Nb₂PdSe₆ in C2/m was studied in r2SCAN+D3(BJ), where its mean distance between the niobium site and the 6 closest atoms equals 2.602 angstrom.
Nb₂TaS₃Se₃ in Cm was studied in rev-vdW-DF2, where its mean distance between the niobium site and the 6 closest atoms equals 2.555 angstrom.